Calculated properties

With rev-vdW-DF2, we obtain for Mo(HCl)NCl4 adsorbed on Mo/N-terminated β-Mo2N(001) (remark: this method missed its lab check) a formation energy relative to Mo(s), HCl(g), NH3(g) and H2(g) of -6.09 eV.
Calculations on F on O's site in amorphous In-Zn oxide (In:Zn = 5:1) (at an O site originally bonded to Zn at 1.90 Å, In at 2.09 Å, In at 2.22 Å, Fermi level at the conduction band minimum, against ½F2 and ½O2) with HSE (remark: a learned potential made the glass; not checked against measurements; one site in one model) yield a formation energy in charge state +1 of -2.03 eV.
Calculations on SiH2N(C(CH3)(NCH3))(CH3) adsorbed at the (0001) facet of Ru with RPBE//rev-vdW-DF2 (remark: the same calculation in rev-vdW-DF2 missed its lab check; some starts fell apart, so it may be short-lived) yield a formation energy with CH4(g), NH3(g), SiH4(g) and H2(g) as reference species of 3.68 eV.
With RPBE//rev-vdW-DF2, we obtain for Ir(CH2CHCH2)/IrAl(110) with mixed Al/Ir termination (remark: the same calculation in rev-vdW-DF2 missed its lab check) an E_form (ref. Ir(s), CH4(g), H2(g)) of 3.71 eV.
With HSE, we obtain for N on O's site in amorphous In-Ga-Zn oxide (In:Ga:Zn = 3:2:1) (at an O site originally bonded to Zn at 2.01 Å, In at 2.04 Å, In at 2.10 Å, Fermi level at the conduction band minimum, against ½N2 and ½O2) (remark: a learned potential made the glass; not checked against measurements, and a related check on crystals missed; one site in one model) a formation energy in charge state +1 of 5.15 eV and a formation energy in charge state -1 of 3.61 eV.
Calculations on fluorine interstitial (F_i) in amorphous In-Zn oxide with In:Zn = 2:1 (site of a twofold-coordinated fluoride anion at charge -1, F–In distances of 2.19 and 2.22 Å, Fermi energy at the conduction band edge, with respect to ½F2) with r²SCAN (remark: a learned potential made the glass; not checked against measurements; one site in one model) yield a formation energy in charge state -1 of -2.76 eV.
Calculations on the F_O defect in a-In-Ga-Zn-O with a cation ratio of In:Ga:Zn = 1:3:2 (O site, originally CN = 3 with r(O–Ga) = 1.84, 1.85 Å and r(O–Zn) = 1.99 Å, EC − EF = 0, w.r.t. ½F2 and ½O2) with DD-PBE0 (remark: a learned potential made the glass; not checked against measurements; one site in one model) yield a formation energy in charge state +1 of 0.54 eV.
Calculations on SiN(C(CH3)(NCH3))(CH3) adsorbed at the (111) facet of Rh with rev-vdW-DF2 (remark: this method missed its lab check) yield a formation energy with CH4(g), NH3(g), SiH4(g) and H2(g) as reference species of 1.55 eV.